Computed values

1. SnK$_{3}$As$_{3}$ (Cm, #8): r2SCAN+rVV10 atomic volume 30.9 Å3/atom
2. TlCs$_{2}$F$_{4}$ (I4/mmm, #139): r2SCAN atomic volume 23.4 Å3/atom
3. PuCsCl$_{5}$ (C2/c, #15): r2SCAN+rVV10 atomic volume 31.7 Å3/atom
4. Zr3CoIn (C2/m): r2SCAN atomic volume 20.4 Å3/atom
5. La2GeB2O8 (Pbcn): r2SCAN atomic volume 11.8 Å3/atom
6. Bi$_{5}$Ga$_{2}$Sr$_{4}$ (P2/m, #10): r2SCAN+rVV10 atomic volume 32.9 Å3/atom
7. SrCuO2I (Cmcm): r2SCAN atomic volume 21.2 Å3/atom
8. SnZn$_{2}$Au (Cm, #8): r2SCAN atomic volume 19.7 Å3/atom